Q: What does r²SCAN+rVV10 give for PbLa2S4 (P-4, tetragonal)?
A: The minimum optical phonon frequency at q = 0 is 32 cm^-1 and the highest zone-centre vibrational frequency including the LO shift is 287 cm^-1.

Task: estimate the r²SCAN+rVV10 result for Pb2I3Br (P21/m, monoclinic).
Answer: calculated bandgap energy 2.6 eV